First-principles data

HNEt2 adsorbed on bare monoclinic HfO2(-111), coverage 0.76 per nm², intact by rev-vdW-DF2//r2SCAN+rVV10 → adsorption energy (negative if bound) -1.46 eV